Computed values

compound  symmetry  case  theory  remark  result
SrCaHgP2  Cmc2_1  (010)-oriented surface, film 8.3 angstroms in thickness  DFT (r2SCAN)  -  ionization potential 2.66 eV
GeC  P-6m2  (11-20) surface, 8.0 Å film  DFT (r2SCAN)  -  mean NN distance 1.799 Å; extent of the slab's atomic coordinates along the surface normal 6.673 Å; shortest interatomic distance 1.327 Å
SiGe3O8  P-4  -  HSE06+BSE  -  ground-state direct-exciton binding energy 1.413 eV; lowest dipole-allowed exciton energy 4.828 eV; spectral reflectance at 589 nm 6.279 %; refractive index at 589 nm 1.669
Pt10GeSi4  C2/m  substitutional copper impurity at the platinum site (Cu_Pt) (next to 1 Ge, 6 Pt and 3 Si), with 5% copper  DFT (r2SCAN)  -  near-Fermi-level density of states (DOS, window half-width ≈ 0.4 eV) 0.248 states/eV per atom
MgGa2Al2  I4/mmm  (100) surface, 10.3 Å film  rMS-RPBEl  -  WF 4.19 eV
RuRh4  R-3m  (10-11)-oriented surface, film 4.6 angstroms in thickness  DFT (r2SCAN)  -  WF 5.04 eV
Pd9Au2Zn  P4/mmm  -  DFT-PBEsol  -  near-Fermi-level density of states (DOS, window half-width ≈ 0.4 eV) 1.058 states/eV per atom
MgLa2GeO6  R-3  substitutional potassium impurity at the lanthanum site (K_La), 1 of 6 replaced  HLE16  -  total spin moment ms of the cell 2.012 μ_B; largest local spin magnetic moment μ_spin 0.409 μ_B
HfPd2Au6  -  (100) thin film, thickness ≈ 12 Å, indices referred to the ordered cell, Hg substituted for the outermost Au  HSEsol  -  near-Fermi-level density of states (DOS, window half-width ≈ 0.2 eV) 0.301 states/eV per atom
BaIr2Sn2  P4/nmm  (100) surface, 4.5 Å film  DFT (r2SCAN)  -  WF 3.32 eV
HfSnS2Te2  P3m1  neutral sulfur vacancy (V_S) (next to 3 Hf), 24 atoms/cell  r2SCAN+rVV10  -  near-Fermi-level density of states (DOS, window half-width ≈ 0.4 eV) 0.350 states/eV per atom
Ti6WCo5  Immm  -  EAM (force field)  -  bulk modulus 135 GPa
ilmenite NiTiO3  R-3  Cl substituting for O, 1 in 24  DFT (r2SCAN)  not the ground state  lattice parameter a 5.066 Å; c 13.91 Å; average of the 4 shortest interatomic distances from the doping site 2.293 Å; relative variation of the volume per atom 3.060 %
inverse trirutile WV2O6  -  substitutional chromium impurity at the tungsten site (Cr_W), 1 of 4 replaced  r2SCAN+rVV10  -  substitution energy -0.32 eV
BeZnTe2  I-42d  -  DFT (r2SCAN)  -  me* 0.35 m₀
potassium manganese chloride (KMnCl3)  P2_1/m  (010)-oriented surface, film 7.8 angstroms in thickness  DFT (r2SCAN)  not the ground state  largest local spin magnetic moment μ_spin 4.463 μ_B